DFT results

r2SCAN gives KTlCu2Br2Cl2 (C2) a directionally averaged hole effective mass (harmonic mean) of 1.908 m_0, a max. Γ phonon freq. (computed cell) of 378.2 1/cm and a ΔE_mix vs. I222 KTlCu2Cl4 and I222 KTlCu2Br4 of 4.230 meV/atom. LDA gives BeZn3S2Se2 (Amm2) a directionally averaged hole effective mass (harmonic mean) of 0.348 m_0. r2SCAN+D3(BJ) gives Ba2Bi2O2Se3 (C2/m) (remark: doubtful) a directionally averaged hole effective mass (harmonic mean) of 0.641 m_0. PBEsol+D3(BJ) predicts that CdHg2Zn3Te6 (Pmm2) (remark: doubtful: the gap is so narrow that the bands may be inverted) has a directionally averaged hole effective mass (harmonic mean) of 0.066 m_0. r2SCAN gives sodium zirconium chloride (R-3) a directionally averaged hole effective mass (harmonic mean) of 1.515 m_0. PBEsol predicts that In3P2As (Imm2) (remark: doubtful: the gap is so narrow that the bands may be inverted) has a directionally averaged hole effective mass (harmonic mean) of 0.055 m_0. PBEsol gives CsIn4Cl5 (I4/m) a directionally averaged hole effective mass (harmonic mean) of 0.647 m_0. AM05 gives Sc3AlO6 (R-3) a directionally averaged hole effective mass (harmonic mean) of 1.991 m_0. AM05 gives ScCu2GaO4 (P-3m1) (remark: doubtful) a directionally averaged hole effective mass (harmonic mean) of 1.048 m_0. r2SCAN predicts that RbLaF4 (P4/mmm) (remark: doubtful) has a directionally averaged hole effective mass (harmonic mean) of 2.835 m_0. r2SCAN gives Cd4S2SeTe (P-4m2) (remark: doubtful) a directionally averaged hole effective mass (harmonic mean) of 0.289 m_0. r2SCAN+D3(BJ) gives Na2HfI6 (R-3) a directionally averaged hole effective mass (harmonic mean) of 0.655 m_0. rSCAN predicts that InAl2NP2 (P3m1) has a directionally averaged hole effective mass (harmonic mean) of 0.304 m_0. r2SCAN predicts that Pb3Zn2S2Se3 (R3m) has a directionally averaged hole effective mass (harmonic mean) of 0.529 m_0. r2SCAN predicts that MgPb2ZnTe4 (R3m) has a directionally averaged hole effective mass (harmonic mean) of 0.602 m_0. GLLB-SC gives MgZnGe2As4 (I-4) a directionally averaged hole effective mass (harmonic mean) of 0.126 m_0. PBEsol+D3 predicts that NaK2AgO2 (I4/mmm) has a directionally averaged hole effective mass (harmonic mean) of 2.124 m_0. r2SCAN gives MgCdZn2Te4 (I-4) a directionally averaged hole effective mass (harmonic mean) of 0.278 m_0, a max. Γ phonon freq. (computed cell) of 247.9 1/cm and a ΔE_mix vs. I-42d MgZnTe2 and I-42d CdZnTe2 of 0.311 meV/atom. LDA gives Na2BaO2 (P-3m1) (remark: doubtful) a directionally averaged hole effective mass (harmonic mean) of 2.056 m_0. WC predicts that Sr2Sn (Fm-3m) has a directionally averaged hole effective mass (harmonic mean) of 0.450 m_0, a Hill shear modulus of 16.33 GPa, a VRH Young's modulus of 40.72 GPa, a c11 of 55.18 GPa and a c12 of 12.63 GPa. AM05 predicts that Sr2CaSnTe4 (P2/m) has a directionally averaged hole effective mass (harmonic mean) of 0.825 m_0. r2SCAN gives Be2Zn2TeS3 (Cm) a directionally averaged hole effective mass (harmonic mean) of 0.372 m_0, a max. Γ phonon freq. (computed cell) of 548.3 1/cm and a ΔE_mix vs. Cm BeZnS2 and Cm BeZnTe2 of 52.26 meV/atom. r2SCAN predicts that Rb2AuLiSe2 (C2/m) has a directionally averaged hole effective mass (harmonic mean) of 1.309 m_0. PBEsol+D3(BJ) gives CsSrInI6 (P312) (remark: doubtful) a directionally averaged hole effective mass (harmonic mean) of 4.639 m_0. PBEsol gives Rh4As4SO3 (Cm) a directionally averaged hole effective mass (harmonic mean) of 0.694 m_0, a Hill shear modulus of 64.97 GPa, a VRH Young's modulus of 171.1 GPa, a ν_VRH of 0.316 and a speed of sound (longitudinal, polycrystalline) of 5.617 km/s. r2SCAN gives NaLi2SeCl (I4mm) a directionally averaged hole effective mass (harmonic mean) of 1.092 m_0. PBEsol predicts that KBiF4 (P4/mmm) (remark: doubtful) has a directionally averaged hole effective mass (harmonic mean) of 4.314 m_0. LDA gives Ca2Zn3O5 (R3m) a directionally averaged hole effective mass (harmonic mean) of 0.963 m_0. PBEsol gives InMoO4F (C2/m) (remark: doubtful) a directionally averaged hole effective mass (harmonic mean) of 4.017 m_0. LDA gives Ge2S3Se (Cm) a directionally averaged hole effective mass (harmonic mean) of 1.333 m_0. PBEsol gives In2PbI3Cl3 (P1) (remark: doubtful) a directionally averaged hole effective mass (harmonic mean) of 1.524 m_0. r2SCAN predicts that KNa2Au3C6 (C2/m) has a directionally averaged hole effective mass (harmonic mean) of 0.756 m_0, a max. Γ phonon freq. (computed cell) of 2031 1/cm and a ΔE_mix vs. P4/mmm NaAuC2 and P4/mmm KAuC2 of 17.39 meV/atom.